Simulation summary

Compound, Symmetry, System, Theory, Remark, Result
zircon-type hafnium silicate, -, "phosphorus-on-silicon substitution next to an yttrium-on-hafnium substitution (P_Si–Y_Hf), charge -2, atom: O with 1 P at 1.57 Å, 1 Y at 2.25 Å and 1 Hf at 2.26 Å, 1.5 Å from the defect", PBEsol ΔSCF on r²SCAN geometries, such values missed their lab check, ΔBE(O 1s) vs. defect-free bulk -0.54 eV
(101)-oriented α-cristobalite SiO2 with 4.9 × 10¹⁴ surface Cl atoms/cm², -, "Al atom (in C2H6Al; bonded to 2 C, and to Cl of the surface) of reacted AlMe3 (split into C2H6AlCl (with Cl from the slab, with no bond to the surface) and CH3 (on Si)), surface coverage 0.61 nm⁻²", PBEsol ΔSCF on r²SCAN+rVV10 geometries, not checked against measurements; other products may be lower, ΔBE(Al 2p3/2) vs. Al bonded to 3 C in AlMe3(g) -0.11 eV
"Ge(111) surface with each top-layer Ge bonded to one Cl, after 0.8 O/nm² are adsorbed", -, "reaction O(g) → O(surface), lateral cell area of 1.25 nm²", RPBE//r²SCAN+rVV10, "r2SCAN+rVV10 missed its lab check on metals; a rebuilt layer, which a real surface needn't reach", "integral reaction energy at this coverage, averaged from zero coverage -3.78 eV"
amorphous In-Ga oxide (In:Ga = 1:2), -, "O atom (neighbours Ga at 1.86 Å (which has 5 O), Ga at 1.98 Å (4 O), In at 2.07 Å (5 O); 2.44 Å from the defect) at interstitial H (charge -1; as H on metal; nearest metals Ga at 1.6 Å, Ga at 2.0 Å, Ga at 2.9 Å, Ga at 3.0 Å and In at 3.1 Å)", r²SCAN, such values missed their lab check; a learned potential made the glass; usually not the lowest form at this charge, ¹⁷O NMR quadrupolar coupling parameter C_Q 6.04 MHz; EFG asymmetry parameter η 0.12
molybdenum disulfide (MoS2), P6_3/mmc, "2H structure, (0001)[2-1-10] shear strain applied, other strain components free to relax", r²SCAN+rVV10, -, "lowest phonon frequency at 6.1% shear strain (small-supercell wavevectors, translational modes excluded, negative if imaginary) 0.60 THz"
titanium dioxide (TiO2), I4_1/amd, "anatase structure, shear on the (011) plane along [100], all other stress components relaxed", r²SCAN, not checked against measurements, engineering shear strain γ at the ideal shear strength 14.9 %
clean AlN(10-10), -, "Zr atom (in C9H17N2Zr; bonded to 2 N and 5 C, and to 2 N and Al of the surface) of reacted ZrCp(NMe2)3 (split into C9H17N2Zr (on Al and N) and C2H6N (on Al)), surface coverage 0.59 nm⁻²", r²SCAN on r²SCAN+rVV10 geometries, other products may be lower, Zr Bader charge (ground state) 2.31 e
amorphous indium gallium oxide with an atomic In:Ga ratio of 3:1, -, "O atom (bonded to 3 In and 1 Ga; 3.71 Å from the defect) (the higher in coupling of 2 such) at interstitial H (charge -1; as a hydroxyl; nearest metals Ga at 2.3 Å, In at 2.6 Å, In at 2.8 Å, Ga at 3.0 Å and In at 3.3 Å)", r²SCAN, "such values missed their lab check; a learned potential made the glass; the structure isn't a minimum in HSE06; it may ionize in a larger cell; metals trap two of the electrons, and in HSE06 such forms are almost never as stable as charge +1; includes a lasting rearrangement of the glass", ¹⁷O NMR quadrupolar coupling parameter C_Q 3.35 MHz; EFG asymmetry parameter η 0.88